Computed values

## Ta5Ni4P4 (space group P-1), neutral Ta vacancy (11-fold site), 26-atom cell
DFT-PBEsol results
density of states within about 0.4 eV of the Fermi energy: 0.499 states/eV per atom

## Mn2Ni5Si (space group Pbam)
DFT-r2SCAN results
density of states within about 0.4 eV of the Fermi energy: 0.419 states/eV per atom
degree of spin polarisation around E_F: -4.19 %
max. atomic spin moment m_s: 3.693 μ_B

## Ba3Nb2S7 (space group I4/mmm), Ta replacing Nb, 1 out of 4
DFT-r2SCAN results
density of states within about 0.4 eV of the Fermi energy: 0.258 states/eV per atom

## Sr2Au3Zn4Al (space group C222), Ga replacing Zn (site 2 of 3), 1 out of 12
r2SCAN+SOC results
density of states within about 0.4 eV of the Fermi energy: 0.417 states/eV per atom